DFT results

Task: estimate the PBEsol result for the band of the wag of NH2 bonded to Si (mixed with the Si-N stretch of NH2 bonded to Si; the higher in wavenumber of 2 such; one mode per cell) at the reacting site after the step N-H* + MoO2Cl2 → N-MoO2Cl* + HCl on Si(100)-(2×1), with one NH2 and one H on each dimer, and every NH2 on the same side of the row (1.2 nm² cell) (remark: not checked against measurements; the product may have lower forms; rough, from few k-points).
Answer: infrared band strength per cell, summed over the two in-plane axes 340 km/mol

Q: What does PBEsol give for the band of the rock of CH3 bonded to O (4 modes per cell) at the reacting site after the step O-H* + Si(nPr)(OMe)3 → O-Si(nPr)(OMe)2* + MeOH on α-cristobalite SiO2(101) with 4.9 single silanols per nm² (1.6 nm² cell) (remark: not checked against measurements; the product may have lower forms)?
A: The per-cell infrared absorption intensity for light polarized normal to the surface is 45 km/mol.

Q: What does rev-vdW-DF2 give for the band of the bend of NH bonded to two Si (the highest in wavenumber of 3 such; one mode per cell) at the reacting site after the step Mo(CO)6 → Mo(CO)5* + CO on β-Si3N4(0001) with NH2 and NH coverages of 6.0 and 6.0 nm⁻² (cell area 1.5 nm²) (remark: not checked against measurements; the product may have lower forms)?
A: The per-cell infrared absorption intensity for light polarized normal to the surface is 8.8 km/mol.

Q: What does PBEsol give for the band of the umbrella of CH3 bonded to Si (3 modes per cell) at the reacting site after the step O-H* + SiMe3Cl → O-SiMe3* + HCl on hydroxylated α-Al2O3(0001), with 15.3 bridging OH per nm² (1.4 nm² cell) (remark: not checked against measurements; the product may have lower forms; rough, from few k-points)?
A: The infrared band strength per cell, summed over the two in-plane axes is 96 km/mol.

Task: estimate the PBEsol result for the band of the O-H stretch of hydrogen-bonded OH bonded to two Hf (4 modes per cell) on aminated monoclinic HfO2(001), with 3.8 bridging NH2 and 3.8 bridging OH per nm² (1.1 nm² cell) (remark: not checked against measurements; rough, from few k-points).
Answer: infrared band strength per cell, summed over the two in-plane axes 10000 km/mol